- Cl2 Hg2 P1 in #12: r2SCAN+rVV10 net magnetic moment 0.00 μB/atom
- Cl6 Pt1 V1 in #148: r2SCAN+U volume 21.3 Å³/atom